Simulation summary

1. MgRh3CaSr (R3m): PBEsol highest Γ-point phonon frequency of the simulation cell 329.8 cm⁻¹, mixing energy relative to Ca2Rh3Mg and Sr2Rh3Mg in the R-3m structure 7.875 meV per atom
2. Cu2GeS2Te (Cm): r2SCAN highest Γ-point phonon frequency of the simulation cell 374.8 cm⁻¹